Computed values

compound	case	theory	remark	O 1s BE shift (initial state only) vs. mean O BE of the defect-free film [eV]	initial-state chemical shift of the O 1s XPS binding energy from the same atom's defect-free value [eV]
a-InGaZnO4	O atom (bonded to 1 In and 2 Ga; 3.27 Å from the defect) at an O vacancy holding one H (charge +1; as H on metal; the missing O was bonded to 3 In and 1 Zn; nearest metals Zn at 1.9 Å, In at 2.0 Å, In at 2.4 Å, In at 2.4 Å and Ga at 3.5 Å)	r2SCAN	not checked against measurements; a learned potential made the glass; without the cell's charged background, about 0.2 eV higher per unit of positive charge; with the core hole its sign may differ	0.03	-0.01